Calculated properties

| crystal | symmetry | case | theory | remark | result |
|---|---|---|---|---|---|
| amorphous InGaZnO4 (cooled at 3 K/ps) | - | O atom (bonded to 2 In, 1 Ga and 1 Zn; 2.69 Å from the defect) at an O vacancy with one H 2.3 Å away (charge -1; as H on metal; the missing O was bonded to 2 In and 1 Ga; the metals nearest to the vacant site are Ga at 1.4 Å, In at 1.8 Å, In at 2.2 Å, Ga at 3.3 Å and Zn at 3.5 Å) | DFT (r2SCAN) | not checked against measurements; a learned potential made the glass; metals trap two of the electrons, and in HSE06 such forms are almost never as stable as charge +1; without the cell's charged background, about 0.2 eV higher per unit of positive charge; with the core hole its sign may differ | initial-state ΔBE(O 1s) vs. the O mean in the defect-free film -0.38 eV; initial-state ΔBE(O 1s) vs. the same atom without the defect -0.35 eV |
| zinc-blende ZnS(110) with one H2S per top-layer Zn, one third dissociated to SH + H | - | surface S atom (bonded to 2 H; accepting an H bond from S, donating an H bond to S; 2.2 Å above the adsorbate-free surface's top heavy atom) beside reacted HBr (split into Br (on Zn) and H (on S)), θ = 0.82 nm⁻² | HSE06 ΔSCF on r2SCAN+rVV10 geometries | its lab check passed, but had no case like this; the surface is metastable, as it has a lower form; other products may be lower | BE(S 2p3/2) relative to E_vac of the surface prior to adsorption (single-line experimental calibration) 168.29 eV; EB(S 2p3/2) − EB(substrate S 2p3/2) 1.93 eV |
| one Sr atom on free-standing monolayer 1T-PtSe2 with two Se vacancies, one in each face and as close as they can be | - | where it lands | r2SCAN+rVV10 | - | net Bader charge of Sr 1.51 e; Sr magnetic moment (Hirshfeld) 0.00 Bohr magnetons; total magnetisation 0.0 Bohr magnetons; minimum Sr–Pt separation 2.85 Å; minimum Sr–Se separation 2.98 Å |
| biaxially strained (−1.5%) clean Si(001)-(2×1) | - | neutral Ga atom on Si's site, surface supercell of 2.29 nm² | r2SCAN+rVV10 | includes a rearrangement of the surface | mean Ga–host bond length with Ga one atomic layer below the topmost layer 2.45 Å |
| clean Si(001)-(2×1) | - | reaction GeH3C4H9(g) → GeH2C4H9* + H* (dissociative adsorption) at facing atoms of two dimer rows (bare Si and bare Si), surface supercell of 2.36 nm² | r2SCAN+rVV10 | not checked against measurements | adsorption energy before reaction (negative if bound) -0.86 eV; E(product) − E(separated reactants) -2.26 eV |
| the aqueous cleavage of the Ge-Si bond of GeH(SiH3)2-SiH3 (a cluster model of SiGe) by NH2O⁻ | - | 3 further explicit waters, etchant at 1 mol/L, direct path with no adduct | r2SCAN-D4/SMD//B3LYP-D4 | this method missed its lab check; no saddle was found, so a constrained structure stands in for it; in ωB97M-V/SMD it lies below a neighboring minimum, so is no barrier from that side | Gibbs free energy change from the isolated reactants to the first transition state, where the germanium–oxygen bond forms and the germanium–silicon bond breaks, at 25 °C 122.0 kJ/mol |
| transition state of the gas-phase reaction Hf(N(CH3)2)3Cp + HOSiH2OSiH2OH → Hf(OSiH2OSiH2OH)(N(CH3)2)2Cp + HN(CH3)2 | - | singlet path; path: direct proton transfer from the second OH; second reactant: a molecular model of a pair of neighbouring silanols; surface modeled: silica | ωB97X-D3(BJ) | - | forming Hf–O bond length 4.05 Å; forming-bond Hf-O Mayer BO 0.03; forming H–N bond length 1.66 Å; forming-bond H-N Mayer BO 0.11; forming H–O bond length 3.48 Å; forming-bond H-O Mayer BO 0.00 |
| β-Si3N4(0001) covered with NH2 (6.0 nm⁻²) and NH (6.0 nm⁻²) | - | band of the antisymmetric Si-N stretch of N bonded to Hf and two Si (one mode per cell) at the reacting site after the step N-H* + N-Hf(NH2)3* → (N)2Hf(NH2)2* + NH3 (earlier: HfCl4 binds at N-H and loses Cl as HCl, then NH3 replaces the grafted group's Cl with NH2, releasing HCl (three times)), simulation cell of 1.5 nm² | rev-vdW-DF2 | not checked against measurements; the product may have lower forms | integrated IR absorption intensity per cell, polarised along the surface normal 33 km/mol |
| solution-phase reaction Si(OH)3(SiH2CH3) + HF → SiH3(CH3) + SiF(OH)3 (solvent: water) | - | undissociated species, c = 1 mol/L, pure H2O as implicit solvent only | DLPNO-CCSD(T)/CBS//B3LYP-D4 plus ωB97M-V/SMD solvation | checked against only a few measurements; the continuum hydrates HF too weakly | ΔrG(25 °C) -164.8 kJ/mol |
| a single Os adatom on monolayer MoTe2 | - | - | DFT (PBEsol) | the same calculation in r2SCAN+rVV10 missed its lab check on barriers; the adatom is metastable, as it's lower once it enters or rearranges the surface | adatom migration barrier for hopping in the most favourable direction 1.528 eV |
| ordered Mg0.25Zn0.75Se | P-43m, No. 215 | aluminum replacing zinc (Al_Zn), atomically ordered alloy | DFT (r2SCAN) | - | shortest Al–Se bond length, q = +1 2.41 Å; off-center distance of the Al dopant, charge state +1 0.01 Å |
| reaction Rh(C2H4)2(Cp)* → Rh(C2H4)2* + (Cp)* on Rh(111) precovered with 5.1 H per nm² | - | A = 1.57 nm² | rev-vdW-DF2 | this method missed its lab check on clean surfaces' barriers; the path may rise further; any barrier to entering the layer is left out; only an estimate, as no saddle converged | ETS relative to the gas-phase reactant -0.63 eV |
| pre-reaction complex for the gas-phase abstraction reaction ScBr3 + GeH3 → ScBr2 + GeH3Br | - | calculated as a doublet | ωB97X-D3(BJ) | - | ΔS with respect to the free reactants at 298 K and 1 bar -132.6 J/(mol K); r_Sc–Ge (extra reactant–reactant bond) 2.88 Å; Mayer bond index of the additional Sc–Ge bond joining the two reactants 0.47; Σq_Hirshfeld (atoms of reactant 1) -0.21 e; net spin population on the first reactant fragment 0.36 |
| a free-standing (011) film of 16 cation layers cut from polar orthorhombic (Pca21) Hf0.5Zr0.5O2 | - | polar axis c, Hf and Zr in alternate planes, bare | r2SCAN+rVV10 | not checked against measurements; it may have no barrier to the lower form; only metastable | cation interlayer distance d_13,14, counted from the positive polar face 1.716 Å; cation interlayer distance d_14,15, counted from the positive polar face 1.958 Å; cation interlayer distance d_15,16, counted from the positive polar face 1.506 Å |
| gallium-doped tetragonal ZrO2 (space group P42/nmc) with Ga on 6.25% of its cation sites and compensating vacancies on 1.56% of its O sites | - | film constrained in plane to the (001) net of the polar phase, biaxially strained by -3%, own lowest-energy orientation, alloy modeled by one Zr30Ga2O63 SQS | HSE06 on r2SCAN+rVV10 geometries | not checked against measurements | HOMO offset relative to the polar Pca2_1 film, with levels aligned at the anions -0.17 eV; conduction band edge relative to that of the polar Pca21 film, with levels aligned at the anions -0.04 eV |
| Si3Ge (P-4m2) with Al on 0.521% of the Si sites (1.9×10²⁰ cm⁻³) | - | ordered alloy, periodic array of neutral dopants, site beside 2 Si and 2 Ge, at the undoped r2SCAN lattice, site symmetry mm2, no spin-orbit coupling | LAK on r2SCAN geometries | not checked against measurements; another form is close in energy, and other methods may prefer it | Fermi-surface band velocity as a fraction of the undoped band's, corrected for folding by the dopant superlattice 0.97; spectral weight retained by the unfolded band at EF 78 %; relative Al weight in the band's Fermi-surface states 2.0 %; percentage contribution of the replaced atom to the undoped band at the Fermi level 0.3 % |
| gas-phase reaction RuH2(PF3)4 + NH3 → RuH(NH2)(PF3)4 + H2 | - | - | PBE0-D3(BJ) | not checked against measurements; a species has a lower, rearranged form | ΔS_rxn at 298 K and 1 bar -20 J/(mol K) |
| Si0.5Ge0.5(100)-(2×1), with one H on each dimer atom | - | Si atom (in Cl5Si2; bonded to 2 Cl and Si, and to Si of the surface) of the adsorbed product of the step Si-H* + Si2Cl6 → Si-Si(SiCl3)Cl2* + HCl (SiCl3 = trichlorosilyl), coverage 0.82 per nm² | PBEsol ΔSCF on r2SCAN+rVV10 geometries | its lab check passed, but had no case like this; one random arrangement of the alloy; the product may have lower forms | BE(Si 2p3/2) relative to E_vac of the surface prior to adsorption (single-line experimental calibration) 106.16 eV; EB(Si 2p3/2) − EB(substrate Si 2p3/2) 2.08 eV |
| the reaction SiH3CH3* → SiH2CH3* + H* on Si-terminated tetragonal MoSi2(112) precovered with 8.1 Cl per nm² | - | 1.24 nm² cell | harmonic transition-state theory on r2SCAN+rVV10//rev-vdW-DF2 | the same calculation in rev-vdW-DF2 missed its lab check on clean surfaces' barriers; the surface itself rearranges; the layer has a lower arrangement that the search missed; the layer rearranges into a higher form than its reference, and a lower one may exist; may include a further rebuilding of the surface | decadic logarithm of the forward rate coefficient in s⁻¹ at 200 °C -4.4; decadic logarithm of the forward rate coefficient in s⁻¹ at 300 °C -1.6; decadic logarithm of the forward rate coefficient in s⁻¹ at 400 °C 0.5 |
| substitutional Mo on a Ti site at the C54 TiSi2(001)/Si-terminated 3C-SiC(111) coincidence interface | - | one solute in every 0.59 nm², 3:7 surface cells coincident, 10.7° twist, SiC lattice strained by 1.6% and 1%, axes ordered from a (shortest) to c (longest) | RPBE | not checked against measurements; an idealized interface, with no sites tried inside the SiC | energy change on moving the solute from a substitutional site in bulk TiSi2 to the most stable segregation site 0.01 eV |
| wurtzite GaN | - | indium-vacancy pair (In_Ga–V_N), charge +2, spin 1/2, about Cs symmetry, nucleus: Ga with 3 N at 1.88 Å, 3.38 Å from the atom with the most spin | DD-PBE0 on HSE06 geometries | the isotropic part lacks core polarization | A_iso(⁶⁹Ga) -40.0 MHz; dipolar hyperfine coupling T(⁶⁹Ga) (A∥ = A_iso + 2T) 12.3 MHz |
| gaseous silicon difluoride (SiF2) | - | Si atom (bonded to 2 F), isolated molecule | CCSD(T) with a fixed core hole on r2SCAN+rVV10 geometries | - | shift in Si 2p3/2 core ionisation energy relative to silicon attached to 4 H in SiH4 gas 2.82 eV |
| amorphous InGaO_x (In/Ga = 3/1) | - | Ga atom (bonded to 4 O; 3.65 Å from the defect) at an O vacancy holding one H (charge -1; as H on metal; the missing O was bonded to 2 In and 2 Ga; nearest metals Ga at 1.8 Å, In at 2.3 Å, In at 2.6 Å, Ga at 3.4 Å and Ga at 3.5 Å) | DFT (r2SCAN) | not checked against measurements; a learned potential made the glass; the structure isn't a minimum in HSE06; it may ionize in a larger cell; metals trap two of the electrons, and in HSE06 such forms are almost never as stable as charge +1; includes a lasting rearrangement of the glass; without the cell's charged background, about 0.2 eV higher per unit of positive charge; with the core hole its sign may differ | initial-state ΔBE(Ga 1s) vs. the Ga mean in the defect-free film 0.23 eV; initial-state ΔBE(Ga 1s) vs. the same atom without the defect 0.30 eV |
| the reaction CoH(PF3)4* → CoH(PF3)3* + PF3* on Co/Si-terminated CoSi(100) precovered with 10.2 H per nm² | - | 1.56 nm² cell | harmonic transition-state theory on RPBE//rev-vdW-DF2 | only an estimate, as no saddle converged; may be too fast, as any rise to the separated fragments isn't counted; the reactant is unbound in this method, so this means little | decadic logarithm of the forward rate coefficient in s⁻¹ at 200 °C -25.0; decadic logarithm of the forward rate coefficient in s⁻¹ at 300 °C -18.7; decadic logarithm of the forward rate coefficient in s⁻¹ at 400 °C -14.3 |